Simulation summary

crystal  symmetry  case  method  substitution energy [eV]
Hg2 Mo2 O7  P-1  vanadium atom occupying a molybdenum lattice site (site 1 of 2), 1 in every 8 substituted  PET-MAD-S 1.6 (machine-learned potential)  -0.09